CrB-type yttrium monosilicide (space group Cmcm) by WC → DOS near EF (about ±0.2 eV) 0.532 states/eV per atom, average electron speed at the Fermi level 4.393 10⁵ m/s
Sr5Ag (space group P4/mmm), +2% biaxial strain in the (100) plane, other dimensions held by PBEsol → DOS near EF (about ±0.2 eV) 1.011 states/eV per atom, average in-plane stress (σxx + σyy)/2 (tensile > 0) 0.804 GPa
RhNi5Cu4 (space group P4/mmm) by PBEsol+SOC → DOS near EF (about ±0.2 eV) 1.391 states/eV per atom, max. atomic spin moment ms 0.423 Bohr magnetons, largest orbital moment magnitude on any atom 0.030 Bohr magnetons
Ba2ScN4 (space group I4/mmm), on the lattice of Ba2ScO4 by r2SCAN → DOS near EF (about ±0.2 eV) 0.942 states/eV per atom